1. tetragonal Mo8Ta (space group I4/mmm): LAK near-Fermi-level density of states (DOS, window half-width ≈ 0.2 eV) 0.461 states/eV per atom
2. tetragonal Mg4SSe2Te (space group P-4m2), +0.8% uniaxial strain along [110]: EV93 mean electronic dielectric constant ε_∞ 4.384, long-wavelength refractive index n_∞ averaged over polarisation directions 2.094
3. rhombohedral trinickel carbide (space group R-3c), +2% biaxial strain in the (10-10) plane, other dimensions held: HSEsol theoretical band gap E_g 0.00 eV
4. HfTaNb4N6 (space group P-6m2): PBEsol near-Fermi-level density of states (DOS, window half-width ≈ 0.4 eV) 0.241 states/eV per atom, Voigt–Reuss–Hill shear modulus 203.9 GPa, Young's modulus (Voigt–Reuss–Hill average) 508.0 GPa, stiffness matrix element C11 611.7 GPa, stiffness matrix element C12 212.3 GPa, stiffness matrix element C13 172.5 GPa